Computed values

| Formula | Symmetry | Functional | Crystallographic density Dx [g/cm3] | Mean nearest-neighbour distance [Å] | Unit cell dimension a [Å] | Lattice constant b [Å] | c-axis lattice parameter [Å] | Lattice parameter β (conventional cell) [deg] |
|---|---|---|---|---|---|---|---|---|
| Al4InAs3Sb2 | Cm | PBEsol | 4.365 | 2.515 | 13.94 | 4.215 | 10.29 | 119.6 |